{"compound": "CuGa8", "space_group": "I4/mmm", "method": "r2SCAN", "hyperbolic window width [eV]": 0.00, "avg. Im ε_inter for λ from 800 to 2500 nm": 124}
{"compound": "YAuIn3", "space_group": "I4mm", "method": "r2SCAN", "hyperbolic window width [eV]": 0.02, "avg. Im ε_inter for λ from 800 to 2500 nm": 40}
{"compound": "IrPdRh6", "space_group": "No. 123", "method": "r2SCAN", "hyperbolic window width [eV]": 0.00, "avg. Im ε_inter for λ from 800 to 2500 nm": 98}
{"compound": "Ba2PtAuN", "space_group": "P4/mmm", "method": "r²SCAN+rVV10", "hyperbolic window width [eV]": 0.41, "avg. Im ε_inter for λ from 800 to 2500 nm": 17}
{"compound": "BaMg2GaGe", "space_group": "I4mm", "method": "r2SCAN", "hyperbolic window width [eV]": 0.21, "avg. Im ε_inter for λ from 800 to 2500 nm": 17}
{"compound": "CaLaPd4Ga2", "space_group": "P-6m2", "method": "r2SCAN", "hyperbolic window width [eV]": 0.00, "avg. Im ε_inter for λ from 800 to 2500 nm": 27}
{"compound": "Ag4GaSn", "space_group": "Imma", "method": "r2SCAN", "hyperbolic window width [eV]": 0.00, "avg. Im ε_inter for λ from 800 to 2500 nm": 50}
{"compound": "Pd2TaZn", "space_group": "No. 123", "method": "r2SCAN", "hyperbolic window width [eV]": 0.00, "avg. Im ε_inter for λ from 800 to 2500 nm": 32}
{"compound": "Mo2Rh3Zn", "space_group": "P4/mmm", "method": "r2SCAN", "hyperbolic window width [eV]": 0.00, "avg. Im ε_inter for λ from 800 to 2500 nm": 42}
{"compound": "Pt2NiAl", "space_group": "P4/mmm", "method": "r2SCAN", "hyperbolic window width [eV]": 0.00, "avg. Im ε_inter for λ from 800 to 2500 nm": 34}
{"compound": "La2Ag3Al5", "space_group": "P-4m2", "method": "r2SCAN", "hyperbolic window width [eV]": 0.00, "avg. Im ε_inter for λ from 800 to 2500 nm": 43}
{"compound": "Mo3Nb2", "space_group": "No. 139", "method": "r2SCAN", "hyperbolic window width [eV]": 0.00, "avg. Im ε_inter for λ from 800 to 2500 nm": 43}